Q: What does HSE give for V_Zn[0] (next to 6 Hf, 3 In and 2 Zn) in Hf2Zn3In (Fmmm) (36-atom cell)?
A: The electronic density of states near the Fermi level (within about 0.4 eV) is 0.414 states/eV per atom.

Task: estimate the GGA-PBEsol result for V_La[0] in LaZnSi (P6_3/mmc) (24-atom cell).
Answer: electronic density of states near the Fermi level (within about 0.4 eV) 0.555 states/eV per atom

Task: estimate the TM result for NbNi2Al3 (P4/mmm).
Answer: electronic density of states near the Fermi level (within about 0.4 eV) 0.417 states/eV per atom

Task: estimate the GGA-PBEsol result for Ga_Ge in Nb4GeC2Sb (P-6m2) (1 in 4).
Answer: electronic density of states near the Fermi level (within about 0.4 eV) 0.470 states/eV per atom

Q: What does optPBE-vdW give for V_Ti[0] (site 3 of 4) in Hf2Ti6C5 (Cm) (26-atom cell)?
A: The electronic density of states near the Fermi level (within about 0.4 eV) is 0.606 states/eV per atom.

Task: estimate the GGA-PBEsol result for LaMn3Ge2 (P63/mmc).
Answer: electronic density of states near the Fermi level (within about 0.4 eV) 0.970 states/eV per atom, spin polarization near the Fermi level 8.68 %, Hill-averaged shear modulus G_H 49.34 GPa, E_Hill 130.1 GPa, C11 192.5 GPa and C12 133.2 GPa

Q: What does DFT-LDA give for Cu_Sn[0] in Ni2CuSn (P4/mmm) (32-atom cell)?
A: The electronic density of states near the Fermi level (within about 0.4 eV) is 0.493 states/eV per atom.

Q: What does BEEF-vdW give for HfPdCu (P4/nmm)?
A: The electronic density of states near the Fermi level (within about 0.4 eV) is 0.358 states/eV per atom.

Task: estimate the optPBE-vdW result for Mn2Fe2Ni (Cm).
Answer: electronic density of states near the Fermi level (within about 0.4 eV) 1.479 states/eV per atom

Task: estimate the HSE12s result for MgScCu2 (Fm-3m).
Answer: electronic density of states near the Fermi level (within about 0.4 eV) 0.555 states/eV per atom

Task: estimate the r²SCAN result for Te substituting for Cd in CdO (Fm-3m) (1 in 16).
Answer: electronic density of states near the Fermi level (within about 0.4 eV) 0.067 states/eV per atom

Task: estimate the HSE result for Au_Pd (site 4 of 4) in LaPd8In2 (P-1) (1 in 24).
Answer: electronic density of states near the Fermi level (within about 0.4 eV) 0.308 states/eV per atom

Task: estimate the GGA-PBEsol result for Se_P in In2PSb (P3m1) (1 in 9).
Answer: electronic density of states near the Fermi level (within about 0.4 eV) 0.154 states/eV per atom

Q: What does WC give for Au_Ag in Mg2La3Ag (P4/mmm) (1 in 4)?
A: The electronic density of states near the Fermi level (within about 0.4 eV) is 1.038 states/eV per atom.

Task: estimate the BEEF-vdW result for Ga_Cu[0] (site 1 of 2) in ZrCu6Ga6 (C2/m) (26-atom cell).
Answer: electronic density of states near the Fermi level (within about 0.4 eV) 0.245 states/eV per atom

Task: estimate the DFT-LDA result for Ga_Zn (site 2 of 4) in Mg3AuZn8 (R3m) (12.5% Ga).
Answer: electronic density of states near the Fermi level (within about 0.4 eV) 0.253 states/eV per atom

Task: estimate the WC result for P_C in ScZrSnC (P-6m2) (1 in 8).
Answer: electronic density of states near the Fermi level (within about 0.4 eV) 0.352 states/eV per atom

Task: estimate the GGA-PBEsol result for La_i[0] in La4Pt (I4/m) (25-atom cell).
Answer: electronic density of states near the Fermi level (within about 0.4 eV) 1.190 states/eV per atom

Task: estimate the GGA-PBEsol result for VCo (Pm-3m).
Answer: electronic density of states near the Fermi level (within about 0.4 eV) 1.236 states/eV per atom, spin polarization near the Fermi level 43.21 %, highest spin moment of any atom 1.176 μB, magnetocrystalline anisotropy energy (positive for an easy axis) 0.000 meV/atom, MAE density (easy axis if positive) 0.000 MJ/m³ and orbital magnetic moment of the most magnetic element 0.037 μB

Task: estimate the WC result for Pd6Ag5Sn (P2/m).
Answer: electronic density of states near the Fermi level (within about 0.4 eV) 0.308 states/eV per atom

Q: What does HSE give for LaCuO3 (R-3c)?
A: The electronic density of states near the Fermi level (within about 0.4 eV) is 0.183 states/eV per atom.

Task: estimate the GGA-PBEsol result for Ga_Au in Hf4AuGeN2 (P-6m2) (1 in 4) (remark: doubtful).
Answer: electronic density of states near the Fermi level (within about 0.4 eV) 0.385 states/eV per atom

Task: estimate the HSE result for Al substituting for Zn in SrIrZn2 (P63/mmc) (1 in 16) (remark: doubtful: the cells may differ in a second way, such as a distortion that only some of them made, so their differences needn't come from the stated change).
Answer: electronic density of states near the Fermi level (within about 0.4 eV) 0.426 states/eV per atom

Q: What does OFR2 give for Ba2Nb5O9 (P4/mmm)?
A: The electronic density of states near the Fermi level (within about 0.4 eV) is 0.186 states/eV per atom.

Task: estimate the r2SCAN+rVV10 result for Mg2Fe3P (R-3m) (remark: not the ground state).
Answer: electronic density of states near the Fermi level (within about 0.4 eV) 0.633 states/eV per atom, spin polarization near the Fermi level -39.30 % and highest spin moment of any atom 2.250 μB

Q: What does r2SCAN+SOC give for V_Al[0] in Y3CuGa2Al3 (P31m) (27-atom cell)?
A: The electronic density of states near the Fermi level (within about 0.4 eV) is 0.356 states/eV per atom.

Task: estimate the HSE result for Na_Ca in Ca2CuO3 (Immm) (1 in 10).
Answer: electronic density of states near the Fermi level (within about 0.4 eV) 0.064 states/eV per atom

Task: estimate the GGA-PBEsol result for Mn_Cr (site 2 of 4) in Cr2Nb2C3Si (P3m1) (25% Mn).
Answer: electronic density of states near the Fermi level (within about 0.4 eV) 0.670 states/eV per atom, spin polarization near the Fermi level 16.66 %, net magnetic moment of the simulation cell (spin only) 5.298 μB and highest spin moment of any atom 2.013 μB

Q: What does GGA-PBEsol give for ZrCr6P4 (P-6m2)?
A: The electronic density of states near the Fermi level (within about 0.4 eV) is 1.100 states/eV per atom.

Task: estimate the HSE12 result for Co3Sn2Se2 (R-3m).
Answer: electronic density of states near the Fermi level (within about 0.4 eV) 0.188 states/eV per atom, spin polarization near the Fermi level 62.91 % and highest spin moment of any atom 1.976 μB

Q: What does EV93 give for Zn_Cu (site 1 of 3) in Pt3Cu5 (Cmmm) (1 in 20)?
A: The electronic density of states near the Fermi level (within about 0.4 eV) is 0.651 states/eV per atom.

Q: What does r2SCAN+D3(BJ)-ATM give for Hg_Ga in ZrCu2Ga (Fm-3m) (1 in 8)?
A: The electronic density of states near the Fermi level (within about 0.4 eV) is 0.269 states/eV per atom.